Al$_3$Au$_2$RhZr$_2$Hf (Amm2) was studied in r2SCAN meta-GGA, where its CIE 1976 lightness equals 75, its CIELAB a* (+ red, − green) equals 4, its b* equals -2 and its chroma C* equals 4.

Within r2SCAN meta-GGA, VCo5Ga2 (I4/mmm) is found to have a local magnetic moment on V of 0.10 μ_B and a local magnetic moment on Ga of -0.03 μ_B.